First-principles data

Within r²SCAN+rVV10, a (100) slab of CoHfGe2 (P4/nmm) (film thickness 11.3 Å) is found to have a DOS within ~0.2 eV of EF of 0.476 states/eV per atom.